With LAK on r2SCAN geometries, we obtain for a Ga atom (neighbours O at 1.81, 1.85 and 1.87 Å; nearest metal Ga at 3.10 Å; 1.8 Å from the defect) with the most spin in its sphere at an O vacancy (charge +1; the missing O was bonded to 1 In, 1 Ga and 2 Zn; nearest metals Ga at 1.8 Å, Zn at 2.1 Å, Zn at 2.1 Å, In at 2.7 Å and In at 3.2 Å) in InGaZnO4 in the amorphous phase (remark: a learned potential made the glass; this form is never the stable one in HSE06) a net s spin on the atom (in its PAW sphere) of 0.063 electrons, a net p spin on the atom (in its PAW sphere) of 0.076 electrons and a net d spin on the atom (in its PAW sphere) of 0.012 electrons. Calculations on HP-LaPtSn (r2SCAN-relaxed structure) with r2SCAN + Boltzmann transport with a constant relaxation time (remark: this method missed its lab check on Hall coefficients for a constant mean free path; the mean Hall coefficient's sign depends on the scattering that is assumed; so anisotropic that a polycrystal's value can lie far from the mean) yield an ordinary weak-field Hall coefficient at 295 K (negative if electron-like) (field along a) of -0.669 ×10⁻¹⁰ m³/C, an ordinary weak-field Hall coefficient at 295 K (negative if electron-like) (field along c) of 9.78 ×10⁻¹⁰ m³/C and an ordinary weak-field Hall coefficient at 295 K (negative if electron-like) (averaged over directions) of 2.81 ×10⁻¹⁰ m³/C. Calculations on CH3CH2C adsorbed on Ru(10-15) with r2SCAN+rVV10//rev-vdW-DF2 (remark: the same calculation in rev-vdW-DF2 missed its lab check) yield a formation energy (against CH4(g) and H2(g)) of 1.56 eV. With B2GP-PLYP-D3(BJ)//ωB97X-D3(BJ), we obtain for gaseous AlH3(NMe3) (name: trihydrido(trimethylamine)aluminium) (remark: not checked against measurements) a vertical ionization energy of 9.73 eV and an adiabatic ionization energy of 8.55 eV.